First-principles data

When PtY2N2 [I4/mmm] is calculated with r²SCAN, the D(EF) with spin-orbit interaction is 0.07 per eV per atom and the atomisation energy per atom including spin-orbit effects is 6.19 eV per atom.